DFT results

Compound & Space group & Case & Functional & Work function [eV] \\
\hline
Ba$_{2}$Mn$_{2}$OSe$_{2}$F$_{2}$(100) surface & I4/mmm, tetragonal & 8.5 Å thick & AM05 & 2.52 \\
HfSi & P63/mmc & (11-20) surface, 3.7 Å film & PBEsol & 4.85 \\